Measurements on AlN (Fm-3m) find a bulk modulus of 221 GPa (rocksalt). PBEsol+D3 predicts that AlN (#225) has a bulk modulus K of 265 GPa.
DFT-r2SCAN gives Zn₄SnSiO₈ (#82) ((110) plane strained biaxially by -1.5%) a theoretical bandgap energy of 2.39 eV.
GFN1-xTB (tight binding) gives NbWS₄ (#187) ((0001) plane strained biaxially by +1.5%) (remark: without LO-TO splitting) an ω_max(Γ) of 424 1/cm.
RPBE+D3 predicts that Li₂LaIn (#225) has a formation energy from the elements of -0.42 eV/atom.
DFT-PBE gives Ta₅As₆ (#193) a mass density of 10.85 g cm⁻³, a nearest-neighbor distance averaged over all atoms of 2.606 angstrom, a lattice constant a of 6.236 angstrom, a c lattice constant of 12.31 angstrom and a ⟨dNN⟩ (As site, 5-fold coordination) of 2.628 angstrom.
DFT-r2SCAN predicts that Ge2SSe3 (C2) has an atomic volume of 27.1 Å³ per atom.
SevenNet-l3i5 (machine-learned potential) gives SrPbTi₂O₆ (#225) (remark: without LO-TO splitting) an ω_max(Γ) of 790 1/cm.
rev-vdW-DF2 gives Ge₂Ga₂Te₅ (#164) ((0001) plane strained biaxially by -0.8%) a lattice constant a of 4.098 angstrom, a c lattice constant of 16.66 angstrom, a mass density of 6.326 g cm⁻³, a nearest-neighbor distance averaged over all atoms of 2.834 angstrom, a min. Ge–1NN distance of 2.896 angstrom and a largest Ge–ligand distance in the first coordination shell of 2.969 angstrom.